Computed values

Substitutional nitrogen on the oxygen site (NO) in orthorhombic O3 Se1 Zn1 (Pnma, No. 62) (Wyckoff position 8d at (0.19, 0.08, 0.37), chemical potential limit that minimizes the defect formation energy) was studied in r2SCAN with HSE06 band edges, where its defect formation energy at mid-gap equals 3.04 eV.
The (001) surface of La3ONSe2 (C2/m) (ending in Se over La) was studied in r2SCAN, where its outward relaxation of surface Se atoms relative to the slab center equals -0.70 Å.
Within r2SCAN, a (110) slab of C15 HfCr2 (half a plane of Cr termination above HfCr) is found to have a specific surface energy of 2.24 J/m2.
Within HSE06, a (210) slab of rock salt NaH (half a plane of NaH termination above NaH, from the bulk band edges) is found to have an electron affinity of 0.19 eV.
monoclinic La2 O7 Si2 (C2/m, No. 12) was studied in r2SCAN with HSE06 band edges, where its p-type limit of EF − EV equals 1.73 eV.
The (101) surface of tetragonal Mn3Ge (I4/mmm) (ending in half a plane of Mn over Mn and Ge) was studied in r2SCAN, where its local moment on the manganese atoms nearest the surface equals 4.11 μB.
Within HSE06, Ca on Sn's site in rutile SnO2 (P42/mnm) (remark: shallow levels aren't counted) is found to have a lowest stable charge state of -2 e.
Hg on Cd's site in Hg3CdS4 (I-42m) was studied in DD-RSH-CAM, where its (2+/0) transition level above the valence band equals 0.12 eV and its (2+/0) transition level below the conduction band equals 0.87 eV.